Calculated properties

InScN2 (C2/m) / PET-OMat-S (machine-learned potential) / E_f: -0.81 eV/atom
AlPb2NbO6 (No. 38), Amm2-type order, 67% pairs of dissimilar atoms / DFT (r2SCAN) / E_f: -2.33 eV/atom
CrTiCN (No. 47) / MACE-MPA-0 (machine-learned potential) / E_f: -0.70 eV/atom
ordered Hg0.125Mg0.875Te (No. 6) / RPBE / E_f: -0.82 eV/atom
ScGa3Al2N6 (No. 156) / DFT (r2SCAN) / E_f: -1.13 eV/atom
PbSiP2 (No. 156) / r²SCAN+rVV10 (remark: doubtful: it includes the strain energy of another functional's geometry) / E_f: 0.01 eV/atom
B2NSb (No. 164) / rev-vdW-DF2 / E_f: 1.52 eV/atom
DyGdAl (Pnma) / PBE+U / E_f: -0.27 eV/atom
Pb5C3Ge2 (R3m) / DFT (LDA) / E_f: 1.14 eV/atom
GaSbTe3 (No. 9) / PET-OMAD-S (machine-learned potential) / E_f: -0.12 eV/atom
Er2GdAl2 (No. 58) / PBE+U / E_f: -0.31 eV/atom
ordered GaP0.8Sb0.2 (No. 82) / DFT (PBEsol) / E_f: -0.32 eV/atom
TaNbWC3 (No. 190) / DFT (PBE) / E_f: -0.05 eV/atom
La2CoVS6 (No. 123) / DFT (PBEsol) / E_f: -1.27 eV/atom
NbTaTi2Si4 (No. 47) / vdW-DF-cx (remark: doubtful: it includes the strain energy of another functional's geometry) / E_f: -0.48 eV/atom
K2WAgI6 (No. 225) / PET-MAD-S 1.6 (machine-learned potential) / E_f: -0.68 eV/atom